- bare GaN(10-10), ordered monolayer of the phosphonic acid C7H9O3P (R-PO(OH)2 → RPO3H* + H*, R = benzyl, H* on a surface anion), 4.06 molecules per nm², 2 per cell: optB88-vdW on rev-vdW-DF2 geometries (remark: not checked against measurements; protons moved, so the layer isn't quite the equation's product) energy of reaction per attached molecule starting from the unfunctionalised substrate and the gas (negative if downhill) -4.91 eV
- bare tetragonal SrTiO3(001), SrO-ended, ordered monolayer of the sulfonic acid C8H18O3S (R-SO3H → RSO3* + H*, R = octyl, H* on a surface anion), 1-molecule cell, 3.3 molecules/nm²: rev-vdW-DF2 (remark: not checked against measurements) energy of reaction per attached molecule starting from the unfunctionalised substrate and the gas (negative if downhill) -3.37 eV, energy change per unit area on reaction of the gas with the uncoated surface (negative if energy is released) -11.1 eV/nm²
- clean hexagonal La2O3(0001), ordered monolayer of C6H6O (R-OH → RO* + H*, R = phenyl, H* on a surface anion), 2-molecule cell, 2.99 molecules/nm²: optB88-vdW on rev-vdW-DF2 geometries (remark: not checked against measurements; includes a rearrangement of the surface) energy of reaction per attached molecule starting from the unfunctionalised substrate and the gas (negative if downhill) -1.85 eV
- Ir(111) (clean surface), ordered monolayer of the carboxylic acid C13H23F3O2 (R-COOH → RCOO* + ½ H2, R = 12,12,12-trifluorododecyl), 1-molecule cell, 3.93 molecules/nm²: optB88-vdW on rev-vdW-DF2 geometries (remark: not checked against measurements; a thicker slab probably binds a little more strongly) energy of reaction per attached molecule starting from the unfunctionalised substrate and the gas (negative if downhill) -2.23 eV
- adsorbate-free ZrN(100), ordered monolayer of the thiol C8H18S (R-SH → RS* + ½ H2, R = octyl), 2-molecule cell, 3.82 molecules/nm²: rev-vdW-DF2 (remark: not checked against measurements) energy of reaction per attached molecule starting from the unfunctionalised substrate and the gas (negative if downhill) -2.50 eV, energy change per unit area on reaction of the gas with the uncoated surface (negative if energy is released) -9.6 eV/nm², work function Φ of the uncoated substrate 2.73 eV
- adsorbate-free AlN(10-10), ordered monolayer of the phosphonic acid C6H6F9O3P (R-PO(OH)2 → RPO3H* + H*, R = 1H,1H,2H,2H-perfluorohexyl, H* on a surface anion), 1-molecule cell, 2.16 molecules/nm²: optB88-vdW on rev-vdW-DF2 geometries (remark: not checked against measurements; protons moved, so the layer isn't quite the equation's product) energy of reaction per attached molecule starting from the unfunctionalised substrate and the gas (negative if downhill) -7.42 eV
- uncoated beta-Ga2O3(010), ordered monolayer of the carboxylic acid C7H6O2 (R-COOH → RCOO* + H*, R = phenyl, H* on a surface anion), 3-molecule cell, 4.37 molecules/nm²: r²SCAN+rVV10 on rev-vdW-DF2 geometries (remark: not checked against measurements; the uncoated surface has a lower, rebuilt form) energy of reaction per attached molecule starting from the unfunctionalised substrate and the gas (negative if downhill) -3.01 eV
- bare CoSi2(111), ending in a Si-Co-Si trilayer, ordered monolayer of the amine C12H27N (R-NH2 → RNH2*, R = dodecyl), 3.28 molecules per nm², 2 per cell: optB88-vdW on rev-vdW-DF2 geometries (remark: not checked against measurements) energy of reaction per attached molecule starting from the unfunctionalised substrate and the gas (negative if downhill) -2.10 eV
- bare rutile SnO2(110), ordered monolayer of the carboxylic acid C9H18O2 (R-COOH → RCOO* + H*, R = octyl, H* on a surface anion), 4.66 molecules per nm², 2 per cell: BEEF-vdW on rev-vdW-DF2 geometries (remark: not checked against measurements; sensitive to the slab's thickness; not every molecule is bonded to the surface; protons moved, so the layer isn't quite the equation's product) energy of reaction per attached molecule starting from the unfunctionalised substrate and the gas (negative if downhill) -1.96 eV
- Pt(111) (clean surface), ordered monolayer of the thiol C7H8S (R-SH → RS* + ½ H2, R = benzyl), 2-molecule cell, 5 molecules/nm²: r²SCAN+rVV10 on rev-vdW-DF2 geometries (remark: not checked against measurements) energy of reaction per attached molecule starting from the unfunctionalised substrate and the gas (negative if downhill) -2.03 eV, work function Φ of the uncoated substrate 5.83 eV
- adsorbate-free TiN(100), ordered monolayer of the alkyne C20H38 (R-C≡CH → RCC* + ½ H2, R = octadecyl), 2-molecule cell, 4.48 molecules/nm²: r²SCAN+rVV10 on rev-vdW-DF2 geometries (remark: not checked against measurements) energy of reaction per attached molecule starting from the unfunctionalised substrate and the gas (negative if downhill) -1.96 eV, work function Φ of the uncoated substrate 2.78 eV
- Co(0001) (clean surface), ordered monolayer of the carboxylic acid C12H25NO2 (R-COOH → RCOO* + ½ H2, R = 11-aminoundecyl), 1-molecule cell, 3.81 molecules/nm²: rev-vdW-DF2 (remark: not checked against measurements) energy of reaction per attached molecule starting from the unfunctionalised substrate and the gas (negative if downhill) -1.99 eV, energy change per unit area on reaction of the gas with the uncoated surface (negative if energy is released) -7.6 eV/nm², work function Φ of the uncoated substrate 5.22 eV
- Au(111) (clean surface), ordered monolayer of the alkyne C6H10 (R-C≡CH → RCC* + ½ H2, R = butyl), 1-molecule cell, 4.58 molecules/nm²: r²SCAN+rVV10 on rev-vdW-DF2 geometries (remark: not checked against measurements; without the herringbone reconstruction) energy of reaction per attached molecule starting from the unfunctionalised substrate and the gas (negative if downhill) -0.14 eV, work function Φ of the uncoated substrate 5.25 eV
- bare θ-TaN(0001), ending in Ta, ordered monolayer of the carboxylic acid C9H18O2 (R-COOH → RCOO* + ½ H2, R = octyl), 5.38 molecules per nm², 2 per cell: rev-vdW-DF2 (remark: not checked against measurements; the uncoated surface has a lower, rebuilt form; a carboxylate has bent over, and binds through its carbon too) energy of reaction per attached molecule starting from the unfunctionalised substrate and the gas (negative if downhill) -3.38 eV, energy change per unit area on reaction of the gas with the uncoated surface (negative if energy is released) -18.2 eV/nm²
- pristine m-ZrO2(001), ordered monolayer of the carboxylic acid C11H5F17O2 (R-COOH → RCOO* + H*, R = 1H,1H,2H,2H-perfluorodecyl, H* on a surface anion), 2-molecule cell, 2.48 molecules/nm²: BEEF-vdW on rev-vdW-DF2 geometries (remark: not checked against measurements; the surface may rebuild to a lower form; includes a rearrangement of the surface) energy of reaction per attached molecule starting from the unfunctionalised substrate and the gas (negative if downhill) -2.72 eV
- uncoated rutile-phase TiO2(110), ordered monolayer of the thiol C12H23F3S (R-SH → RS* + H*, R = 12,12,12-trifluorododecyl, H* on a surface anion), 3-molecule cell, 3.92 molecules/nm²: rev-vdW-DF2 (remark: not checked against measurements; sensitive to the slab's thickness; not every molecule is bonded to the surface; protons moved, so the layer isn't quite the equation's product) energy of reaction per attached molecule starting from the unfunctionalised substrate and the gas (negative if downhill) -1.63 eV, energy change per unit area on reaction of the gas with the uncoated surface (negative if energy is released) -6.4 eV/nm²
- Si(111), with one OH on each top Si atom, ordered monolayer of the silanetriol C4H12O3Si (O-H* + R-Si(OH)3 → O-Si(OH)2R* + H2O, R = butyl), 3.91 molecules per nm², 2 per cell: rev-vdW-DF2 (remark: not checked against measurements; the silanes aren't cross-linked) energy of reaction per attached molecule starting from the unfunctionalised substrate and the gas (negative if downhill) -1.18 eV, energy change per unit area on reaction of the gas with the uncoated surface (negative if energy is released) -4.6 eV/nm²
- bare MgO(100), ordered monolayer of the amine C6H7N (R-NH2 → RNH2*, R = phenyl), 3.79 molecules per nm², 2 per cell: BEEF-vdW on rev-vdW-DF2 geometries (remark: not checked against measurements) energy of reaction per attached molecule starting from the unfunctionalised substrate and the gas (negative if downhill) -0.68 eV
- Ru(0001) (clean surface), ordered monolayer of the phosphonic acid C7H9O3P (R-PO(OH)2 → RPO3H* + ½ H2, R = benzyl), 2-molecule cell, 4.54 molecules/nm²: r²SCAN+rVV10 on rev-vdW-DF2 geometries (remark: not checked against measurements) energy of reaction per attached molecule starting from the unfunctionalised substrate and the gas (negative if downhill) -2.62 eV, work function Φ of the uncoated substrate 5.16 eV
- Ag(111) (clean surface), ordered monolayer of the phosphonic acid C11H25O4P (R-PO(OH)2 → RPO3H* + ½ H2, R = 11-hydroxyundecyl), 1-molecule cell, 3.47 molecules/nm²: r²SCAN+rVV10 on rev-vdW-DF2 geometries (remark: not checked against measurements) energy of reaction per attached molecule starting from the unfunctionalised substrate and the gas (negative if downhill) -2.26 eV, work function Φ of the uncoated substrate 4.56 eV
- bare Cu(100), ordered monolayer of the alcohol C18H38O (R-OH → RO* + ½ H2, R = octadecyl), 3.94 molecules per nm², 1 per cell: rev-vdW-DF2 (remark: not checked against measurements) energy of reaction per attached molecule starting from the unfunctionalised substrate and the gas (negative if downhill) -1.86 eV, energy change per unit area on reaction of the gas with the uncoated surface (negative if energy is released) -7.3 eV/nm², work function Φ of the uncoated substrate 4.82 eV
- clean alpha-Al2O3 (1-102), ordered monolayer of the sulfonic acid C10H5F17O3S (R-SO3H → RSO3* + H*, R = 1H,1H,2H,2H-perfluorodecyl, H* on a surface anion), 2-molecule cell, 2.74 molecules/nm²: rev-vdW-DF2 (remark: not checked against measurements) energy of reaction per attached molecule starting from the unfunctionalised substrate and the gas (negative if downhill) -4.00 eV, energy change per unit area on reaction of the gas with the uncoated surface (negative if energy is released) -11.0 eV/nm²
- OH-terminated 4H-SiC(0001), one OH per outermost Si atom, ordered monolayer of the aminosilane C15H36N2Si (O-H* + R-SiMe2(NMe2) → O-SiMe2R* + HNMe2, R = 11-aminoundecyl), 1-molecule cell, 2.44 molecules/nm²: rev-vdW-DF2 (remark: not checked against measurements; on the hexagonally stacked one of this polytype's two terraces) energy of reaction per attached molecule starting from the unfunctionalised substrate and the gas (negative if downhill) -0.88 eV, energy change per unit area on reaction of the gas with the uncoated surface (negative if energy is released) -2.1 eV/nm²
- bare Rh(111), ordered monolayer of the phosphonic acid C12H11O3P (R-PO(OH)2 → RPO3H* + ½ H2, R = biphenyl-4-yl), 3.22 molecules per nm², 1 per cell: optB88-vdW on rev-vdW-DF2 geometries (remark: not checked against measurements) energy of reaction per attached molecule starting from the unfunctionalised substrate and the gas (negative if downhill) -2.41 eV